Computed values

We ran r2SCAN on MnPd8Te2 (C2/m) and found that its bulk modulus B is 110 GPa.

We ran r²SCAN+rVV10 on TaS5 (P2_1/m) and found that its energy per unit area required to peel a layer from the bulk is 18.03 meV Å⁻².

When Zn8Sc15GaO32 (R-3m) (no spin) is calculated with HSE06, the E_form is -3.00 eV/atom.

When Hf2Zr2O (Cmce) is calculated with r2SCAN, the average volume per atom is 18.7 Å^3/atom.

When CaIn2P2 (P6_3/mmc) is calculated with HSE06, the computed E_gap is 1.13 eV.

When MAX-phase Ti2GeC is calculated with r2SCAN, the particle elongation (Gibbs–Wulff construction) is 1.36, the degree of flatness of the equilibrium particle shape is 1, the Wulff area fraction of the main facet family is 48 %, the weighted surface energy of the Wulff shape is 2.09 J/m2, the E_f of a 5 nm nanoparticle is -0.666 eV/atom and the sphericity of the Wulff shape is 0.93.

We ran r2SCAN on L10 NiCu (P4/mmm) and found that its mass per unit volume is 9.32 g/cm3, its energy relative to the most stable decomposition products is 80 meV/atom, its cohesive energy is 4.19 eV/atom and its D(EF) is 0.92 per eV per atom.

When AgHgS (P2_1/c) is calculated with r2SCAN, the shear modulus G is 6 GPa and the Young modulus is 17 GPa.

We ran r2SCAN on the (021) surface of NdMg5Ni (Cmcm) (no spin) and found that its surface energy per unit area is 0.97 J/m2.

We ran r2SCAN on the (10-12) surface of Mn3Al10 (P63/mmc) and found that its surface energy per unit area is 1.48 J/m2.

When the (001) surface plane of scheelite-type LaAsO4 is calculated with band alignment in G0W0 (on r²SCAN's bands), the ionisation potential of the most stable crystal face from one-shot GW is 8.85 eV and the depth of the G0W0 conduction band minimum below the vacuum level at the most stable surface is 1.08 eV.

We ran r²SCAN+rVV10 on PbBi2S4 (R-3m) and found that its E_form is -0.49 eV/atom.